Q: What does r²SCAN give for an O atom (bonded to 2 In, 1 Ga and 1 Zn; to 2 In and 1 Zn without the defect; 2.59 Å from the defect) at interstitial H (charge -1; as H on metal; nearest metals In at 1.8 Å, In at 1.9 Å, Ga at 3.1 Å, Ga at 3.2 Å and Zn at 3.4 Å) in amorphous InGaZnO4 (remark: not checked against measurements; a learned potential made the glass; usually not the lowest form at this charge; includes a lasting rearrangement of the glass; without the cell's charged background, about 0.2 eV higher per unit of positive charge; with the core hole its sign may differ)?
A: The initial-state ΔBE(O 1s) vs. the O mean in the defect-free film is -0.72 eV and the defect-induced initial-state shift in the O 1s binding energy of the same atom is -0.20 eV.

Task: estimate the r2SCAN+rVV10 result for RuCp2 adsorbed on bare C54-TiSi2(001) (adsorbed without dissociation, 0.64/nm²) (remark: partly dissociated, with a bond stretched by over 18%; the thin slab distorts; the surface is metastable, as it has a lower form).
Answer: total Bader charge summed over the adsorbate atoms, net of nuclear charge -0.97 e and work function change upon adsorption -0.28 eV

Q: What does harmonic transition-state theory on rev-vdW-DF2 give for the reaction SiI2CH2CHCH2* → CH2CHCH2* + SiI2* on Si-terminated MnP-type RhSi(011) (axes b < a < c) (remark: this method missed its lab check on barriers; the barrier may be far too high, as the path may not begin at the reactant's lowest pose)?
A: The log10 of the forward rate constant in s⁻¹ at 200 °C is 7.5, the log10 of the forward rate constant in s⁻¹ at 300 °C is 8.7, the log10 of the forward rate constant in s⁻¹ at 400 °C is 9.5 and the log10 of the reverse rate constant in s⁻¹ at 300 °C, per site at unit coverages is 6.3.

Task: estimate the PBE0-D3(BJ) result for gaseous [AlH2(OtBu)]2.
Answer: Al-L bond length (L bound through H) 1.589 Å, Al-L bond length (L bound through O) 1.843 Å, IAO charge on the central Al 0.87 e, Bader charge of the central Al atom 2.37 e and spacing between the two central atoms 2.803 Å

Task: estimate the r2SCAN with HSE06 band edges result for an iron interstitial defect (Feᵢ) in C (Fd-3m, No. 227) (remark: a lower state may be missing).
Answer: lowest stable defect charge state -2 e

Q: What does r²SCAN give for ordered Sb-for-As substitution (1 per 4 As sites) in GaAs (gallium arsenide) (F-43m, No. 216) (electrically neutral P-43m cell of Ga₄As₃Sb, shear loading along [11-2] on (111), fully relaxed apart from the imposed shear)?
A: The true (Cauchy) shear stress when sheared by 21% is 4.94 GPa, the true (Cauchy) shear stress when sheared by 24.5% is 5.23 GPa, the true (Cauchy) shear stress when sheared by 28% is 5.44 GPa, the true (Cauchy) shear stress when sheared by 31.5% is 5.41 GPa, the true (Cauchy) shear stress when sheared by 35% is 5.35 GPa and the true (Cauchy) shear stress when sheared by 38.5% is 5.37 GPa.

Task: estimate the scalar-relativistic LDA result for an isolated system of one neutral silicon atom and one neutral molybdenum atom (most stable electronic state found, E = 0 for the dissociated atoms) (remark: not checked against measurements).
Answer: potential energy of interaction with the atoms 0.2 Å apart 10725.8 eV, potential energy of interaction with the atoms 0.25 Å apart 6568.5 eV, potential energy of interaction with the atoms 0.3 Å apart 4287.0 eV, potential energy of interaction with the atoms 0.35 Å apart 2962.2 eV, potential energy of interaction with the atoms 0.4 Å apart 2133.1 eV and potential energy of interaction with the atoms 0.45 Å apart 1543.4 eV

Q: What does B2GP-PLYP-D3(BJ)//ωB97X-D3(BJ) give for the gas-phase dissociative electron attachment e⁻ + ZnCl(OMe) → Zn(OMe) + Cl⁻ (remark: not checked against measurements)?
A: The minimum energy thermochemically required for the reaction at 0 K is 0.89 eV.

Q: What does r2SCAN with half a core hole give for an O atom (neighbours Ga at 1.84 Å (which has 4 O), In at 2.08 Å (5 O), In at 2.16 Å (6 O)) in amorphous In-Ga-Zn oxide (In:Ga:Zn = 3:1:1) (defect-free, quenched sample 4, 1 eV broadening, energy scale calibrated to ZnO's measured peak) (remark: not checked against measurements; a learned potential made the glass)?
A: The O K-edge XAS peak cross-section (1st of 3 peaks) is 0.96 Mb, the O K-edge XAS intensity at the top of peak 2 of 3 (as a cross section) is 0.96 Mb and the maximum cross-section of the 3rd of 3 peaks in the O K-edge absorption spectrum is 0.77 Mb.

Task: estimate the PBEsol on HSE06 geometries result for copper at the hafnium position (Cu_Hf) in monoclinic HfO₂ (charge 0, spin 1/2, about C1 symmetry, nucleus: Hf with 7 O at 2.04 to 2.25 Å, 3.49 Å from the atom with the most spin) (remark: a lower, rearranged state exists).
Answer: local spin population from Voronoi analysis -0.001 electrons

Q: What does HSE06 give for CaBe₂Ge₂ (calcium beryllium germanide) (P4/nmm, No. 129) (r2SCAN-relaxed structure)?
A: The ballistic conductance per unit area across the (001) plane is 0.107 ×10¹⁵ S/m², the ballistic conductance per unit area across the (100) plane is 0.455 ×10¹⁵ S/m², the ballistic conductance per unit area across the (110) plane is 0.406 ×10¹⁵ S/m², the ballistic conductance per unit area across the (101) plane is 0.423 ×10¹⁵ S/m² and the ballistic conductance per unit area across the (111) plane is 0.392 ×10¹⁵ S/m².

Task: estimate the rev-vdW-DF2 result for the Langmuir–Hinshelwood step cyclo[C(CHCH)CCHCHCH](a) + O(a) → cyclo[C(CCH)CCHCHCH](a) + OH(a) over Rh(211).
Answer: r(C···H) of the scissile bond in the transition structure 1.52 Å, dTS(H-O), forming bond 1.41 Å, ν‡ (magnitude of the imaginary frequency, fixed slab) 1768 1/cm, net Bader charge of the adsorbate at the transition state -1.25 e and zero-point energy correction to the forward activation energy -0.18 eV